Simulation summary

formula  symmetry  case  functional  remark  result
amorphous HfO2 on amorphous InGa3Zn2O8  -  O atom (bonded to 1 Sn at 1.92 Å, 1 Ga at 1.92 Å and 1 In at 2.07 Å; bonded to the added Sn; 2.3 Å into the amorphous InGa3Zn2O8 from the interface) at Sn on Ga's site with added H (charge +2; 2.3 Å into the amorphous InGa3Zn2O8 from the interface) in a stack  HSE06 ΔSCF  atoms' shifts narrowly missed their lab check; one small model of the interface; includes a wider rearrangement of the stack; atoms move off their sites  O 1s BE shift vs. the same atom without the defect 0.45 eV
amorphous InGa3Zn2O8 capped with amorphous Al2O3  -  O atom (bonded to 3 Al at 1.75 to 1.96 Å; 2.3 Å from the defect's centre; 5.4 Å into the amorphous Al2O3 from the other interface) at an O vacancy (charge +2; 5.2 Å into the amorphous Al2O3 from the interface) in a stack  HSE06 ΔSCF  atoms' shifts narrowly missed their lab check; one small model of the interface  ΔBE(O 1s) vs. the interior mean of defect-free amorphous Al2O3 0.92 eV
amorphous InGaZnO4 capped with amorphous Al2O3  -  O atom (bonded to 2 Al at 1.76 to 1.84 Å and 1 Zn at 2.03 Å; 0.3 Å into the amorphous Al2O3 from the interface) in a stack  r²SCAN ΔSCF on HSE06 geometries  atoms' shifts narrowly missed their lab check; one small model of the interface  O 1s BE shift (reference: mean peak position inside the amorphous Al2O3 film) -0.32 eV
amorphous InGaZn4O7 capped with amorphous HfO2  -  O atom (bonded to 1 Ga at 1.85 Å and 3 Zn at 2.06 to 2.18 Å; 4.9 Å from the defect's centre; 5.9 Å into the amorphous InGaZn4O7 from the other interface) at an O vacancy (charge +2; 5.5 Å into the amorphous InGaZn4O7 from the interface) in a stack  PBEsol ΔSCF on HSE06 geometries  atoms' shifts narrowly missed their lab check; one small model of the interface; includes a wider rearrangement of the stack  O 1s BE shift vs. the same atom without the defect 0.60 eV; ΔEB^initial(O 1s) vs. the same atom without the defect 0.75 eV; final-state term of ΔEB(O 1s) relative to the same atom in the defect-free model -0.15 eV
amorphous In-Ga mixed oxide with a molar In-to-Ga ratio of 2:1  -  O atom (neighbours Ga at 2.07 Å (which has 6 O), In at 2.11 Å (6 O), In at 2.14 Å (6 O), In at 2.42 Å (7 O); 3.67 Å from the defect) at an O vacancy (charge +2; the missing O was bonded to 2 In and 2 Ga; nearest metals In at 1.8 Å, Ga at 2.1 Å, In at 2.2 Å, Ga at 2.6 Å and Ga at 3.4 Å)  LAK ΔSCF on r²SCAN geometries  not checked against measurements; a learned potential made the glass; includes a lasting rearrangement of the glass; without the cell's charged background, about 0.2 eV higher per unit of positive charge  O 1s chemical shift in binding energy, referenced to the average of all O sites in the defect-free film -1.02 eV
SiO2 on Si(001)  -  O atom (bonded to 1 P at 1.64 Å and 1 Si at 1.64 Å with an angle of 152°; bonded to the added P; 0.7 Å into the Si from the interface) at a Si dangling bond (backed by two Si and one O) with P in place of the Si (charge 0; 1.1 Å into the Si from the interface) in a stack  PBEsol ΔSCF on HSE06 geometries  atoms' shifts narrowly missed their lab check; one small model of the interface  O 1s BE shift vs. the same atom without the defect 0.19 eV; ΔEB^initial(O 1s) vs. the same atom without the defect 0.43 eV; final-state term of ΔEB(O 1s) relative to the same atom in the defect-free model -0.24 eV
amorphous 2:1:3 indium-gallium-zinc oxide  -  O atom (neighbours Ga at 1.89 Å (which has 4 O), Zn at 1.96 Å (4 O), Zn at 2.07 Å (4 O), In at 2.38 Å (3 O); 3.18 Å from the defect) at an O vacancy (charge 0; the missing O was bonded to 2 In and 2 Zn; nearest metals In at 1.6 Å, Zn at 1.8 Å, In at 2.3 Å, Zn at 2.5 Å and Zn at 3.4 Å)  HSE06 ΔSCF on r²SCAN geometries  not checked against measurements; a learned potential made the glass  O 1s chemical shift in binding energy, referenced to the average of all O sites in the defect-free film -0.04 eV
amorphous In-Ga-Zn oxide (In:Ga:Zn = 3:2:1)  -  O atom (neighbours Ga at 1.83 Å (which has 4 O), Zn at 1.92 Å (4 O), In at 2.12 Å (5 O); 2.49 Å from the defect) at an O vacancy with one H 2.4 Å away (charge -1; as H on metal; the missing O was bonded to 1 In, 1 Ga and 2 Zn; the metals nearest to the vacant site are In at 1.7 Å, In at 1.9 Å, Ga at 2.5 Å, In at 2.5 Å and In at 3.4 Å)  LAK ΔSCF on r²SCAN geometries  not checked against measurements; a learned potential made the glass; it may ionize in a larger cell; metals trap two of the electrons, and in HSE06 such forms are almost never as stable as charge +1; without the cell's charged background, about 0.2 eV higher per unit of positive charge  O 1s chemical shift in binding energy, referenced to the average of all O sites in the defect-free film -0.56 eV
clean α-Al2O3(1-102) slab  -  O atom (bonded to H and C, and to Al of the surface) of intact adsorbed acetic acid, θ = 0.82 nm⁻²  PBEsol ΔSCF on r²SCAN+rVV10 geometries  not checked against measurements; at best metastable, as a reacted form is lower  O 1s CLS vs. gaseous AcOH (O site bonded to H and C) -1.57 eV
fluorinated m-HfO2(001) with 7.6 bridging F/nm²  -  O atom (bonded to H and O, and to Hf of the surface; donating an H bond to F, donating an H bond to O; one of 2 alike) of intact adsorbed H2O2, θ = 0.95 nm⁻²  PBEsol ΔSCF on r²SCAN+rVV10 geometries  not checked against measurements; one of several forms of this termination; the surface is metastable, as it has a lower form; less sure, as electrons probably drifted into a level that the hole pulls down  ΔEB(O 1s) relative to gas-phase H2O2 (O bonded to H and O) -0.69 eV
amorphous Ga-Zn mixed oxide with a molar Ga-to-Zn ratio of 1:2  -  O atom (neighbours Zn at 1.89 Å (which has 4 O), Zn at 1.98 Å (4 O), Zn at 2.04 Å (3 O), Zn at 2.14 Å (4 O); 2.98 Å from the defect) at interstitial H (charge -1; as H on metal; nearest metals Zn at 1.6 Å, Zn at 1.8 Å, Ga at 3.2 Å, Ga at 3.4 Å and Zn at 3.5 Å)  HSE06 ΔSCF on r²SCAN geometries  not checked against measurements; a learned potential made the glass; usually not the lowest form at this charge; includes a lasting rearrangement of the glass; without the cell's charged background, about 0.2 eV higher per unit of positive charge  O 1s chemical shift in binding energy, referenced to the average of all O sites in the defect-free film -0.35 eV
HfO2/Si(001) interface  -  O atom (bonded to 2 Si at 1.62 to 1.70 Å with an angle of 133°; 1.6 Å from the defect's centre; 0.1 Å into the Si from the interface) at a Si dangling bond (backed by two Si and one O) (charge +1; 0.9 Å into the Si from the interface) in a stack  r²SCAN ΔSCF on HSE06 geometries  atoms' shifts narrowly missed their lab check; one small model of the interface; includes this model's interface dipole  ΔBE(O 1s) vs. the interior mean of defect-free amorphous HfO2 1.53 eV
amorphous In-Ga mixed oxide with a molar In-to-Ga ratio of 1:2  -  O atom (neighbours Ga at 1.84 Å (which has 4 O), Ga at 1.90 Å (4 O), In at 2.11 Å (5 O); 2.45 Å from the defect) at an O vacancy (charge +2; the missing O was bonded to 2 In and 2 Ga; nearest metals Ga at 2.3 Å, In at 2.4 Å, Ga at 2.4 Å, In at 2.4 Å and Ga at 3.3 Å)  LAK ΔSCF on r²SCAN geometries  not checked against measurements; a learned potential made the glass; without the cell's charged background, about 0.2 eV higher per unit of positive charge  O 1s chemical shift in binding energy, referenced to the average of all O sites in the defect-free film 0.30 eV
amorphous In-Zn mixed oxide with a molar In-to-Zn ratio of 2:1  -  O atom (neighbours Zn at 1.94 Å (which has 4 O), Zn at 1.98 Å (4 O), In at 2.04 Å (5 O); 3.44 Å from the defect) at interstitial H (charge -1; as H on metal; nearest metals Zn at 1.7 Å, In at 1.9 Å, Zn at 2.8 Å, Zn at 3.0 Å and Zn at 3.4 Å)  HSE06 ΔSCF on r²SCAN geometries  not checked against measurements; a learned potential made the glass; usually not the lowest form at this charge; includes a lasting rearrangement of the glass; without the cell's charged background, about 0.2 eV higher per unit of positive charge  O 1s chemical shift in binding energy, referenced to the average of all O sites in the defect-free film -0.11 eV
hydroxylated (0001) surface of hexagonal La2O3 with 10.0 OH groups per nm²  -  surface O atom (bonded to 3 La, and to B of the adsorbate; 0.8 Å below the adsorbate-free surface's top heavy atom) beside reacted B2H6 (rearranged), θ = 0.83 nm⁻²  HSE06 ΔSCF on r²SCAN+rVV10 geometries  its lab check passed, but had no case like this; one of several forms of this termination; the surface is metastable, as it has a lower form; the substrate's O line converged slowly; other products may be lower; a little less sure, as it converged slowly  O 1s binding energy shift relative to the substrate peak 1.78 eV
ZnGaInO4  P2/m  substitutional Sb on the Ga site (Sb_Ga), Ga and Zn ordered in rows, charge 0, atom: O with 2 Ga at 1.84 to 2.39 Å and 2 Zn at 1.94 to 1.96 Å, 4.1 Å from the defect  r²SCAN ΔSCF  such values missed their lab check  O 1s binding energy shift with respect to the corresponding site in the pristine bulk -0.42 eV; ΔEB(O 1s) relative to the perfect-crystal O site average -0.34 eV; initial-state contribution to the O 1s core-level shift relative to the same site in the perfect crystal -0.44 eV; final-state relaxation contribution to the O 1s BE shift from the perfect-lattice value at the same site 0.02 eV